LDA gives GaAl3BAs5 (R3m) (remark: doubtful: it includes the strain energy of another functional's geometry) an energy of formation of -0.24 eV per atom. AM05 predicts that Zn5GaSn (P4/mmm) has a calculated band gap of 0.00 eV. TM gives Rh7In (Fm-3m) a density of states within about 0.2 eV of the Fermi level of 1.055 states/eV per atom. GGA-PBEsol predicts that MgSn5 (P-62m) (+2.25% uniaxial strain along [0001]) has a volume of 25.6 Å³ per atom. GGA-PBEsol gives Mg₄SrRb (F-43m, cubic) (lattice fixed to that of BaSrMg₄) an electron-phonon coupling constant λ of 0.403 and an electrons' mean free path at 300 K of 6.552 nm. MGGAC gives Ga3Al2P3Sb2 (R3m) a calculated smallest direct gap of 0.719 eV. HISS predicts that In₄Sb₃P (Cm, monoclinic) (under uniaxial strain of +2% in the [001] direction) has a calculated band gap of 0.27 eV. GGA-PBEsol gives TlGaSrS₄ (P4/nbm, tetragonal) (remark: without LO-TO splitting) a top optical phonon of 348 cm⁻¹. PET-OMat-S (machine-learned potential) gives ScZrRuIr (F-43m) a volume of 17.2 Å³ per atom. r²SCAN predicts that ZrTi3C2S2 (P3m1) has a lattice constant a of 3.264 Å, a lattice constant c of 11.47 Å, a density of 5.066 g/cm³ and a mean distance to the nearest neighbour of 2.276 Å. r²SCAN predicts that AlNiRuTa (P4mm, tetragonal) has a volume of 13.9 Å³ per atom. BEEF-vdW predicts that Nb₂InAlO₈ (Cm, monoclinic) has a hole mass (harmonic mean over directions) of 2.899 m_e.